Compound	Symmetry	Case	Functional	Remark	Result
Pt2Cu3	R-3m	on the lattice of Co2Cu3	r2SCAN+rVV10	-	average DOS within approximately ±0.2 eV of the Fermi level 0.330 states/eV per atom
La2TiZnAs2O2	P-4m2	-	DFT-LDA	-	average DOS within approximately ±0.2 eV of the Fermi level 0.540 states/eV per atom
TaMn<sub>2</sub>Ga	No. 123	-	v2-sregTM	-	average DOS within approximately ±0.2 eV of the Fermi level 0.559 states/eV per atom; mean carrier speed at the Fermi energy 2.733 10⁵ m/s; degree of spin polarisation around E<sub>F</sub> -39.09 %; maximum local spin moment 1.627 μB
Ca2LiPt4Ge3	P-4m2	-	MS-B86bl	-	average DOS within approximately ±0.2 eV of the Fermi level 0.509 states/eV per atom
Ti2CSn	P63/mmc	on the lattice of Ti2CGe	DFT-LDA	-	average DOS within approximately ±0.2 eV of the Fermi level 0.401 states/eV per atom
alpha-W	-	-	LAK	-	average DOS within approximately ±0.2 eV of the Fermi level 0.349 states/eV per atom; mean carrier speed at the Fermi energy 8.695 10⁵ m/s
HfTiGe	No. 129	+1% biaxial strain in the (110) plane	DFT (PBEsol)	-	average DOS within approximately ±0.2 eV of the Fermi level 0.793 states/eV per atom; E<sub>strain</sub> 3.250 meV/atom; mean in-plane stress σ<sub>∥</sub> (positive = tensile) 3.092 GPa
Hf<sub>5</sub>In<sub>2</sub>N<sub>3</sub>	No. 166	-	r2SCAN meta-GGA	-	average DOS within approximately ±0.2 eV of the Fermi level 0.330 states/eV per atom
Pt<sub>7</sub>Ge	No. 225	-	v2-sregTM	-	average DOS within approximately ±0.2 eV of the Fermi level 1.089 states/eV per atom
K<sub>3</sub>MoSe<sub>4</sub>	No. 217	on the lattice of K3MoS4	DFT (PBEsol)	-	average DOS within approximately ±0.2 eV of the Fermi level 0.540 states/eV per atom; degree of spin polarisation around E<sub>F</sub> 48.39 %; maximum local spin moment 0.508 μB
Co<sub>2</sub>GaGe	No. 225	-	BEEF-vdW	-	average DOS within approximately ±0.2 eV of the Fermi level 0.380 states/eV per atom; mean carrier speed at the Fermi energy 4.861 10⁵ m/s; degree of spin polarisation around E<sub>F</sub> 28.93 %; isotropic shear modulus μ (Hill approximation) 49.07 GPa; aggregate Young's modulus Y (VRH) 133.5 GPa; elastic constant C<sub>11</sub> 231.0 GPa
Ni2AgSn	Amm2	-	DFT-LDA	-	average DOS within approximately ±0.2 eV of the Fermi level 0.665 states/eV per atom
TiGa<sub>7</sub>	No. 225	-	r2SCAN meta-GGA	-	average DOS within approximately ±0.2 eV of the Fermi level 0.497 states/eV per atom
WAu3	Pmmn	+0.75% uniaxial strain along [010]	HSE12	-	average DOS within approximately ±0.2 eV of the Fermi level 0.703 states/eV per atom
Hf<sub>2</sub>S	No. 194	-0.8% uniaxial strain along [1-100]	HSE06 hybrid DFT	doubtful	average DOS within approximately ±0.2 eV of the Fermi level 0.343 states/eV per atom
Ta<sub>3</sub>Fe<sub>5</sub>	No. 155	-	DFT (PBEsol)	-	average DOS within approximately ±0.2 eV of the Fermi level 0.951 states/eV per atom; degree of spin polarisation around E<sub>F</sub> -22.64 %; maximum local spin moment 1.483 μB
IrPt<sub>2</sub>PdSi<sub>4</sub>	No. 6	-	r2SCAN meta-GGA	-	average DOS within approximately ±0.2 eV of the Fermi level 0.219 states/eV per atom
rock-salt VN	-	-	HSEsol	-	average DOS within approximately ±0.2 eV of the Fermi level 0.614 states/eV per atom; mean carrier speed at the Fermi energy 6.186 10⁵ m/s
Zr<sub>6</sub>RuRh	No. 139	-	MS-PBEl	-	average DOS within approximately ±0.2 eV of the Fermi level 0.959 states/eV per atom
Ni<sub>6</sub>ZnIn	No. 187	-	DFT (PBEsol)	-	average DOS within approximately ±0.2 eV of the Fermi level 1.147 states/eV per atom; degree of spin polarisation around E<sub>F</sub> -52.61 %; maximum local spin moment 0.301 μB
ordered TaGa<sub>0.75</sub>Al<sub>0.25</sub>	No. 25	-	r2SCAN+SOC	-	average DOS within approximately ±0.2 eV of the Fermi level 0.210 states/eV per atom
Ge<sub>3</sub>InO	No. 63	-	r2SCAN meta-GGA	-	average DOS within approximately ±0.2 eV of the Fermi level 0.375 states/eV per atom
CdMgSTe	I-4m2	at 4 GPa	v2-sregTM	doubtful: the average over energy may be far from the value at the Fermi level itself, and can even change the other way	average DOS within approximately ±0.2 eV of the Fermi level 0.056 states/eV per atom
LaPtGaN	P4/nmm	+2.4% uniaxial strain along [100]	WC	-	average DOS within approximately ±0.2 eV of the Fermi level 0.341 states/eV per atom